Calculated properties

We ran r2SCAN+rVV10 on SbS2 (space group P2_1, monoclinic) and found that its electron effective mass is 0.45 m_e.
We ran DFT (r2SCAN) on the Fe-Co-Rh-Pt compound FeCoRhPt (space group I-4m2, tetragonal) and found that its reflectivity for light of wavelength 450 nm is 64 %, its reflectivity for light of wavelength 550 nm is 63 %, its reflectivity for light of wavelength 633 nm is 62 % and its reflectivity for light of wavelength 650 nm is 61 %.
We ran r2SCAN shifted to the HSE06 gap on NaLaMgH6 (sodium lanthanum magnesium hydride) (space group P3, trigonal) and found that its direct absorption onset at α = 1 μm⁻¹ is 4.47 eV, its calculated E_onset − Eg is 0.35 eV, its direct absorption onset at α = 10 μm⁻¹ is 4.52 eV, its direct absorption coefficient at 589 nm is 0.00 per μm and its photovoltaic efficiency limit of a 0.5 μm film from direct optical transitions is 0.0 %.
We ran DFT (r2SCAN) on Ca2YRuO6 (calcium yttrium ruthenium oxide) (space group Pc, monoclinic) and found that its elastic stiffness constant C11 is 231 GPa, its elastic stiffness constant C12 is 119 GPa, its elastic stiffness constant C13 is 87.0 GPa, its elastic stiffness constant C22 is 272 GPa, its elastic stiffness constant C23 is 91.8 GPa and its elastic stiffness constant C33 is 215 GPa.
When Y2O2(CO3) (space group Ama2) is calculated with hybrid DFT (HSE06), the calculated VBM–CBM gap is 6.2 eV.
When the Ca-Ag-In compound Ca2Ag15In2 (space group R-3m, rhombohedral) is calculated with DFT (r2SCAN), the average volume per atom is 20 A^3/atom.
We ran r2SCAN+rVV10 on the Cs-Li-Sc-Bi compound Cs2LiScBi2 (space group Ibam, orthorhombic) and found that its m*h,a is 0.49 m_e, its hole effective mass along [001] is 0.63 m_e and its mh* along b is 17 m_e.
We ran DFT (r2SCAN) on LaYRh4Ge4 (lanthanum yttrium rhodium germanide) (space group P4/mmm, tetragonal) and found that its bulk elastic modulus is 132 GPa.